Computed values

At the HSE06 level, Al on Bi's site in rhombohedral Bi2Se3 [R-3m] (with the pure elements as reservoirs) (remark: not checked against measurements) shows an energy of defect formation with the Fermi level at the gap centre of -1.06 eV, an energetically most favorable charge state, Fermi level halfway between VBM and CBM of 0.00 e and a formation energy (charge 0, Fermi level at VBM) of -1.06 eV.
At the r2SCAN with HSE06 band edges level, substitutional Pd on the Al site (PdAl) in ordered Sc₀.₁₂₅Al₀.₈₇₅N [Cm] (ordered alloy, Wyckoff position 2a, coordinated by 4 N at an average distance of 1.91 Å, chemical potentials referenced to the elemental phases) (remark: not checked against measurements) shows an energy of defect formation with the Fermi level at the gap centre of 6.78 eV and an energetically most favorable charge state, Fermi level halfway between VBM and CBM of -1 e.
According to HSE06, substitutional Li on the Zn site (LiZn) in ordered Mg₀.₁₂₅Zn₀.₈₇₅Se [F4̄3m] (ordered alloy, Wyckoff 4b, NN: 4 Se, d_avg = 2.47 Å, Δμ_i = 0 vs. pure elements) (remark: not checked against measurements) has an energy of defect formation with the Fermi level at the gap centre of -0.23 eV, an energetically most favorable charge state, Fermi level halfway between VBM and CBM of -1 e and a formation energy (charge -1, Fermi level at VBM) of 1.02 eV.
At the r2SCAN with HSE06 band edges level, substitutional Nb on the Ga site (NbGa) in cubic gallium monophosphide (Δμ_i = 0 for all elements, relative to the elemental phases) (remark: not checked against measurements) shows an energy of defect formation with the Fermi level at the gap centre of 1.47 eV and an energetically most favorable charge state, Fermi level halfway between VBM and CBM of 0.00 e.